First-principles data

We ran PBEsol ΔSCF on r²SCAN+rVV10 geometries on a C atom (in C7H19HfN2O; bonded to 3 H and N; 3.9 Å above the adsorbate-free surface's top heavy atom) of the adsorbed product of the step O-Hf(NEtMe)3* + MeOH → O-Hf(NEtMe)2(OMe)* + HNEtMe (earlier: Hf(NEtMe)4 binds at O-H and loses NEtMe as HNEtMe) on α-cristobalite SiO2(101) with 4.9 Q³ silanols/nm² (at a coverage of 0.61/nm²) (remark: not checked against measurements; the product may have lower forms) and found that its core-level C 1s binding-energy shift (relative to C bonded to 3 H and N in gaseous Hf(NEtMe)4, a mean over 4 such atoms) is -0.21 eV.